Computed values

Calculations on the (001) rutile-type VF2 surface (6.6 Å film) with PBE yield a mean nearest-neighbour (NN) spacing of 2.027 Å, a slab thickness between the outermost nuclei of 4.836 Å and a smallest interatomic separation of 2.017 Å.
Calculations on the (100) surface of Ga5P2As2Sb in I-4m2 (4.0 Å film) with PBEsol yield a mean nearest-neighbour (NN) spacing of 2.367 Å, a slab thickness between the outermost nuclei of 3.742 Å and a smallest interatomic separation of 2.276 Å.
With PBE, we obtain for the (11-20) surface of InAlPSb in P3m1 (6.4 Å film) a mean nearest-neighbour (NN) spacing of 2.514 Å, a slab thickness between the outermost nuclei of 5.210 Å and a smallest interatomic separation of 2.351 Å.
Calculations on a sheet of Ti2Sn2MoSe10 in C2 (1 layer) with rev-vdW-DF2 yield a mean nearest-neighbour (NN) spacing of 2.576 Å, a separation of the outermost nuclei along the surface normal of 3.240 Å, a lattice constant a of 6.306 Å and a b lattice parameter of 18.40 Å.
Calculations on an isolated sheet of 2H-TaS2 (1 layer) with PBE+D3(BJ) yield a mean nearest-neighbour (NN) spacing of 2.474 Å, a separation of the outermost nuclei along the surface normal of 3.140 Å and a lattice constant a of 3.311 Å.
With PBEsol, we obtain for a (111) thin film of Nb3Sn (about 7 Å thick, with Zn for the outermost Sn) a mean nearest-neighbour (NN) spacing of 2.829 Å, a separation of the outermost nuclei along the surface normal of 4.804 Å and a distance from a substituent to the closest unsubstituted atom of the slab of 2.944 Å.
With PBE, we obtain for a (001) thin film of AlCu (about 13 Å thick (on the ordered crystal's own axes), with Ag for the outermost Cu) a mean nearest-neighbour (NN) spacing of 2.573 Å, a separation of the outermost nuclei along the surface normal of 12.27 Å and a distance from a substituent to the closest unsubstituted atom of the slab of 2.651 Å.
Calculations on a sheet of MoReS2Se2 in Cm (2 layers) with PBE+D3(BJ) yield a mean nearest-neighbour (NN) spacing of 2.429 Å, a separation of the outermost nuclei along the surface normal of 9.641 Å and an average interlayer distance d of 6.214 Å.
Calculations on an isolated sheet of HfTaSe4 in #10 (1 layer) with PBE+D3(BJ) yield a mean nearest-neighbour (NN) spacing of 2.619 Å, a separation of the outermost nuclei along the surface normal of 3.282 Å, a lattice constant a of 3.576 Å and a b lattice parameter of 6.221 Å.
Calculations on an isolated sheet of WSSe in #44 (1 layer) with PBE+D3(BJ) yield a mean nearest-neighbour (NN) spacing of 2.451 Å, a separation of the outermost nuclei along the surface normal of 3.410 Å, a lattice constant a of 3.222 Å and a b lattice parameter of 5.573 Å.
Calculations on the (010) Pd5PtGe3 surface in #38 (5.8 Å film) with PBEsol yield a mean nearest-neighbour (NN) spacing of 2.471 Å, a slab thickness between the outermost nuclei of 4.190 Å and a smallest interatomic separation of 2.453 Å.
Calculations on the (11-20) Cd2HgS2Se surface in #156 (8.6 Å film) with PBE yield a mean nearest-neighbour (NN) spacing of 2.535 Å, a slab thickness between the outermost nuclei of 7.092 Å and a smallest interatomic separation of 2.501 Å.
With PBE, we obtain for the (11-20) Ti3NbAl2C2 surface in #156 (4.6 Å film) a mean nearest-neighbour (NN) spacing of 2.223 Å, a slab thickness between the outermost nuclei of 3.005 Å and a smallest interatomic separation of 2.013 Å.
With PBEsol, we obtain for TiO2 in #152 (remark: doubtful) a mean nearest-neighbour (NN) spacing of 1.808 Å.
Calculations on the (100) BaMg2Pb2 surface in #129 (4.9 Å film) with PBEsol yield a mean nearest-neighbour (NN) spacing of 3.047 Å, a slab thickness between the outermost nuclei of 2.962 Å and a smallest interatomic separation of 2.867 Å.
Calculations on the (100) Hf4AuZn surface in #12 (17.0 Å film) with PBEsol yield a mean nearest-neighbour (NN) spacing of 2.874 Å, a slab thickness between the outermost nuclei of 14.86 Å and a smallest interatomic separation of 2.817 Å.